We ran r2SCAN+U+rVV10 on MoTlHCl$_6$ (space group P1) and found that its Tl 6s PDOS per atom integrated over occupied states is 2.0, its occupied Tl 6s band center relative to the valence band maximum is -3.13 eV, its Tl 6p PDOS per atom integrated over occupied states is 0.7, its Mo 4d PDOS per atom integrated over occupied states is 4.4, its H 1s PDOS per atom integrated over occupied states is 0.5 and its occupied H 1s band center relative to the valence band maximum is -6.41 eV. We ran r2SCAN meta-GGA on Zr11Os4 (space group Fm-3m) and found that its magnetization M is 0.01 μB/atom. We ran HSE06 hybrid DFT on double perovskite NbScBa$_2$O$_6$ (space group Fm-3m) and found that its calculated minimum direct band gap is 4.23 eV and its calculated SOC-corrected band gap is 4.20 eV. We ran r2SCAN+rVV10 on RbLaSe2 (space group R-3m) and found that its occupied Se 4p band center relative to the valence band maximum is -1.01 eV. We ran r2SCAN meta-GGA on Zn$_3$TaZr$_4$ (space group P4/mmm) and found that its abs(m$_{spin}$) on Ta (SOC) is 0.34 μ_B. We ran r2SCAN+rVV10 on U$_3$CdRb$_2$S$_8$ (space group R3m) and found that its m$_e$* in the ab plane is 1.8 m_e. When Pd$_6$CaSi$_4$ (space group P-6m2) is calculated with r2SCAN meta-GGA, the N(E$_F$) is 0.28 per eV per atom. We ran r2SCAN meta-GGA on GaCoCa (space group P4/nmm) and found that its elastic modulus c$_{11}$ is 135 GPa, its elastic modulus c$_{12}$ is 2.4 GPa, its elastic modulus c$_{13}$ is 28.6 GPa, its elastic modulus c$_{33}$ is 82.5 GPa, its elastic modulus c$_{44}$ is 29.8 GPa and its elastic modulus c$_{66}$ is 39.0 GPa.